Calculated properties

compound	symmetry	system	method	remark	result
amorphous In-Ga oxide (In:Ga = 3:1)	-	In atom (with a share of the trapped electrons; neighbours O at 2.04, 2.10, 2.12, 2.24 and 2.37 Å; nearest metal Ga at 3.12 Å; 2.25 Å from the defect) at an O vacancy (charge 0; the missing O was bonded to 2 In and 2 Ga; nearest metals Ga at 1.7 Å, In at 2.3 Å, Ga at 2.4 Å, In at 2.5 Å and Ga at 3.5 Å)	LAK on r²SCAN geometries	such values missed their lab check, which had only other elements; a learned potential made the glass; the structure isn't a minimum in HSE06; it may ionize in a larger cell	quadrupole coupling constant C_Q of ¹¹⁵In -291 MHz; quadrupole asymmetry parameter η 0.37
gaseous SiMe3(CF3)	-	name: trimethyl(trifluoromethyl)silane	binary-encounter-Bethe (BEB) theory on G0W0 levels//ωB97X-D3(BJ)	not checked against measurements	Maxwellian electron-impact ionization rate coefficient at Te = 2 eV 1.6e-16 m³/s; Maxwellian electron-impact ionization rate coefficient at Te = 3 eV 1.8e-15 m³/s; Maxwellian electron-impact ionization rate coefficient at Te = 5 eV 1.5e-14 m³/s; Maxwellian electron-impact ionization rate coefficient at Te = 10 eV 9.6e-14 m³/s
a single Co adatom at a B step (with a triangular microfacet) of Au(111)	-	-	transition-state theory on RPBE with r²SCAN+rVV10's prefactor	the same calculation in r2SCAN+rVV10 missed its lab check on barriers	rate constant k(25 °C) per path for descent of the step by hopping 420000 s⁻¹; rate constant k(100 °C) per path for descent of the step by hopping 1e+07 s⁻¹; rate constant k(250 °C) per path for descent of the step by hopping 3.8e+08 s⁻¹; rate constant k(400 °C) per path for descent of the step by hopping 2.8e+09 s⁻¹
thermal ALD of Co on Co(0001) using Co2(CO)8 and N2O	-	doses: 10 Pa for 2 s then 100 Pa for 10 s, with 5 s purges	a mean-field microkinetic model on rev-vdW-DF2 (worse than guessing on published processes)	this model missed its lab check; may miss an oxide, with no Hubbard U; the model has no sink for the precursor's carbon, so any that stays limits growth; unlimited, CVD-like growth from an endless supply of gas, with solid C favoured	net growth per cycle of cobalt at a deposition temperature of 200 °C 19000 atoms/nm²; net growth per cycle of cobalt at a deposition temperature of 300 °C 170000 atoms/nm²; net growth per cycle of cobalt at a deposition temperature of 400 °C 160000 atoms/nm²
wurtzite aluminum nitride	-	H–Y defect pair (H_i–Y_Al), charge +1, atom: Al with 4 N at 1.85 to 1.98 Å, 2.1 Å from the defect	HSE06 ΔSCF on r²SCAN geometries	such values missed their lab check, which had only other elements	change in aluminum 2p binding energy from its perfect-crystal value 0.88 eV
hydroxylated monoclinic HfO2 (-111) facet with 2.3 terminal OH and 2.3 μ-OH groups per nm²	-	C atom (bonded to 3 H and Zn, and to Hf of the surface) of intact adsorbed ZnMe2, θ = 0.76 nm⁻²	r²SCAN ΔSCF on r²SCAN+rVV10 geometries	its lab check passed, but had no case like this	C 1s binding energy (referenced to the vacuum level of the adsorbate-free surface, calibrated to one measured line) 288.71 eV
the reaction SiHI3* → SiHI2* + I* on Co/Si-terminated CoSi2(110)	-	-	r²SCAN+rVV10//rev-vdW-DF2	not checked against measurements	reaction energy E_rxn, non-interacting separate adsorbates -1.57 eV
amorphous oxide of In and Zn in the atomic ratio 1:1	-	In atom (neighbours O at 2.12, 2.43 and 2.45 Å; H at 1.76 Å; nearest metal Zn at 3.09 Å; 1.69 Å from the defect) with the most spin in its sphere at an O vacancy with one H 2.7 Å away (charge 0; as H on metal; the missing O was bonded to 2 In and 1 Zn; the metals nearest to the vacant site are In at 1.7 Å, Zn at 2.1 Å, In at 2.2 Å, In at 3.1 Å and Zn at 3.7 Å)	LAK on r²SCAN geometries	not checked against measurements; a learned potential made the glass; the isotropic part lacks core polarization; this form is never the stable one in HSE06	A_iso(¹¹⁵In) 2416 MHz; ¹¹⁵In HFCC (smallest-magnitude principal component) 2281 MHz; second-strongest principal hyperfine coupling to the indium-115 nucleus 2288 MHz; ¹¹⁵In hyperfine interaction along the principal axis of strongest coupling 2679 MHz
SiO2 on 4H-SiC(1-100)	-	O atom (bonded to 1 C at 1.18 Å; bonded to the added C; 2.0 Å into the amorphous SiO2 from the interface) at interstitial C (charge -1; spin moment 1 μB; 1.1 Å into the amorphous SiO2 from the interface) in a stack	PBEsol ΔSCF on HSE06 geometries	atoms' shifts narrowly missed their lab check; one small model of the interface; the mean of any spin-split line; includes a wider rearrangement of the stack; atoms move off their sites	ΔEB(O 1s) referenced to the average line position inside the a-SiO2 layer without the defect -0.79 eV
cubic boron nitride	-	B self-interstitial, total magnetic moment 0 μB for q = +3 and 1 μB for q = +2	DD-r²SCAN	one charge is never the lowest (negative U); one vibration describes it poorly; other motions may carry the capture; from an extrapolated curve; such barriers missed their lab check, and real ones can be far lower	Marcus barrier for hole capture in charge state +2 0.07 eV
zero-bias MIM junction of FE Hf0.5Zr0.5O2(001) (Pca2_1) with Al(111) on both sides	-	8-cation-plane slab with ordered cations, fcc Al epitaxially strained to the slab, atomically abrupt contacts, no domain walls, zero of polarization at cubic fluorite	LDA on r²SCAN+rVV10 geometries	not checked against measurements; the electrode is strained by up to 6.9%	electric field in the film perpendicular to the interfaces (positive in the polarisation direction) 1.2 MV/cm
amorphous In-Ga-Zn-O (In:Ga:Zn = 1:4:1)	-	O atom (bonded to 1 In and 2 Zn; 3.90 Å from the defect) at an O vacancy holding two H (charge 0; as two H on metals; the missing O was bonded to 2 Ga and 1 Zn; nearest metals Ga at 1.8 Å, Ga at 2.4 Å, Zn at 2.6 Å, Ga at 3.0 Å and Ga at 3.6 Å)	r²SCAN	not checked against measurements; a learned potential made the glass; includes a lasting rearrangement of the glass; with the core hole its sign may differ	initial-state oxygen 1s core-electron binding energy minus its mean value in the film without defects -0.82 eV; ΔEB(O 1s, initial state) with respect to the same site in the defect-free cell 0.05 eV
F on O's site in amorphous In-Ga-Zn oxide (In:Ga:Zn = 3:2:1)	-	at an O site originally bonded to Ga at 1.91 Å, In at 2.17 Å, In at 2.21 Å, Zn at 2.24 Å, Fermi level at the conduction band minimum, against ½F2 and ½O2	HISS	a learned potential made the glass; not checked against measurements; one site in one model; includes a lasting rearrangement of the glass	defect formation energy, q = +1 -0.92 eV
gas-phase ligand-exchange reaction Al(CH3)2Cl + SnCl4 → Al(CH3)Cl2 + Sn(CH3)Cl3	-	-	ωB97X-D3(BJ)	-	ΔSr(T = 298 K, P = 1 bar) 9.7 J/(mol K); change in zero-point energy on reaction 3.8 kJ/mol
rutile titania	-	substitutional Tc on the Ti site, charge -1, spin 1, about D2h symmetry, nucleus: O with 2 Ti at 1.94 to 1.95 Å and 1 Tc at 2.00 Å, 2.0 Å from the atom with the most spin, mean of 2 alike	HSE06	-	¹⁷O HFC principal value Aii (lowest in magnitude) 1.43 MHz; intermediate-magnitude principal value of the ¹⁷O hyperfine tensor 1.69 MHz; oxygen-17 hyperfine interaction tensor eigenvalue farthest from zero 7.14 MHz; core-polarisation term of the isotropic ¹⁷O HFCC 2.00 MHz
freestanding (011)-oriented Hf0.5Zr0.5O2 thin film 8 cation layers thick, cut from the ferroelectric orthorhombic Pca2_1 phase	-	[001] polar axis, Hf and Zr on alternating atomic planes, coverage per 37 Å² of 1 NH2⁻ (positive face) and 1 H⁺ (negative face)	r²SCAN+rVV10	not checked against measurements; the bare film is only metastable	total-energy change per pair of compensating surface charges, relative to the bare film, with NH3 consumed (negative if favored) -2.360 eV
wurtzite CdS (P6₃mc) with an In-for-Cd substitution of 6.25%, 1.2×10²¹ per cm³	-	periodically repeated neutral impurity, at the pure host's r2SCAN+rVV10 lattice constants, SOC not included	HSE06 on r²SCAN geometries	not checked against measurements; unreliable, as the coarse k-mesh may polarize the carriers falsely	net magnetisation per impurity atom 0.70 μ_B; μ(In) 0.15 μ_B; contribution of In's neighbours to the magnetic moment 0.18 μ_B
iridium	Fm-3m, No. 225	(7 7 -1) surface plane, non-reconstructed, misoriented from the (110) plane	PBEsol	not checked against measurements	vacuum work function 5.09 eV
reaction TiCpCl* → TiCl* + (Cp)* on Si/Ti-terminated C54-TiSi2(131) (axes a < b < c)	-	-	r²SCAN+rVV10//rev-vdW-DF2	this method puts whole depositions too far uphill	reaction energy E_rxn, non-interacting separate adsorbates 0.96 eV
boundary diffusion of Si along the Σ13 (431)[-111] symmetric tilt GB in body-centered cubic W	-	-	r²SCAN	this method missed its lab check	ΔE_seg (reference: most stable solute site in bulk W, negative = segregation favored) -1.21 eV
α-quartz silicon dioxide	-	Cu–C defect pair (Cu_i–C_O), charge +2, spin 1/2, about C1 symmetry, nucleus: Si with 3 O at 1.59 to 1.60 Å and 1 C at 1.85 Å, 1.85 Å from the atom with the most spin	DD-PBE0 on HSE06 geometries	may be spin-contaminated; the isotropic part lacks core polarization	isotropic ²⁹Si hyperfine parameter A_iso 40.0 MHz; b(²⁹Si) (A∥ = a + 2b) -2.80 MHz
dissociation of hexafluoroacetylacetonate from SiCl3(hfac) in the gas phase	-	hfac: hexafluoroacetylacetonato	B2GP-PLYP-D3(BJ)//ωB97X-D3(BJ)	not checked against measurements	bond dissociation energy at 0 K 4.36 eV
one cobalt atom adsorbed on a 1T-phase HfSe2 monolayer	-	-	r²SCAN+rVV10	may depend on the cell and k-mesh; functionals disagree on its spin	closest Se separation at the diffusion saddle point (lowest-barrier hop) 2.26 Å; adatom height at the transition state of the easiest hop, relative to the clean surface's outermost atom 0.81 Å; net Bader charge at the saddle point of the lowest-energy hopping path 0.49 e; magnitude of the Hirshfeld atomic spin population N↑ − N↓ of the adatom at the easiest hop's saddle point 1.93 μ_B
reaction in water of the OH⁻ anion with the silicon nitride model compound SiF3-NHSiH3 to break the Si–N bond	-	2 additional explicit water molecules, 1 M etchant, associative mechanism	LC-ωPBE-D3(BJ)/SMD//B3LYP-D4	this method missed its lab check; ωB97M-V's Si-N barriers are far below those from measured etch rates	overall free-energy barrier ΔG‡ (25 °C, largest climb from the reactants or any earlier minimum) 57.9 kJ/mol; base-10 logarithm of the per-bond Eyring rate in s⁻¹ at 25 °C and an etchant concentration of 1 mol L⁻¹ 2.7